| Compound | Space group | Case | Functional | Remark | Isotropic component of the ¹⁷⁷Hf hyperfine tensor [MHz] | Dipolar ¹⁷⁷Hf hyperfine coupling constant T (A∥ = a_iso + 2T) [MHz] |
|---|---|---|---|---|---|---|
| monoclinic hafnium oxide | P21/c, #14 | W–vacancy complex (W_Hf–V_Hf), charge -1, spin 1/2, about C1 symmetry, nucleus: Hf with 7 O at 2.05 to 2.21 Å, 2.11 Å from the atom with the most spin | DD-PBE0 on HSE06 geometries | this charge is never the stable one; the isotropic part lacks core polarization | -25.1 | -0.60 |